Computed values

1. BaIn2Se2S2 (Cccm): r²SCAN+rVV10 one-dimensional rms displacement of Ba atoms at 0 K 0.042 Å, one-dimensional rms displacement of In atoms at 0 K 0.043 Å, one-dimensional rms displacement of Se atoms at 0 K 0.046 Å, one-dimensional rms displacement of S atoms at 0 K 0.055 Å
2. Li₄Be₃(PO₄)₃Br (P4̄3n): DFT (r2SCAN) E_above_hull 0.0 meV/atom, cohesion energy 5.40 eV atom⁻¹, volumetric mass density 2.65 g/cm3
3. Au₃VSe₄ (P4̄3m): r²SCAN+rVV10 and r²SCAN (remark: signs depend on the cell's orientation) piezoelectric strain constant d14 -17.6 pC/N
4. CsGa₃ (I4̄m2), p-type transport: HSE06 + SOC Seebeck coefficient α for a doping density of 1e+18/cm³ at 900 K 70 μV/K, Seebeck coefficient α for a doping density of 1e+19/cm³ at 900 K 200 μV/K, Seebeck coefficient α for a doping density of 1e+20/cm³ at 900 K 274 μV/K, Seebeck coefficient α for a doping density of 1e+21/cm³ at 900 K 99 μV/K
5. RbPt₂S₃ (R3̄m), at 300 K: DFT (r2SCAN) median phonon group velocity (heat-carrying modes, κ_max direction) 1.3 km s⁻¹, median phonon scattering time for heat-carrying modes in the direction of best heat conduction 9.7 ps
6. Zr₂NiSi (P2₁/m): DFT (r2SCAN) transition temperature Tc calculated with μ* set to 0.10 3.0 K, transition temperature Tc calculated with μ* set to 0.16 1.0 K
7. 1:2 ordered perovskite barium cobalt tantalate: r²SCAN+U V/N 13.7 Å3/atom
8. Ag₂HgGeTeSe₃ (Cm): r²SCAN+rVV10 average on-site force constant of Ag 54 N/m, average on-site force constant of Hg 57 N/m, average on-site force constant of Ge 179 N/m, average on-site force constant of Te 111 N/m, average on-site force constant of Se 116 N/m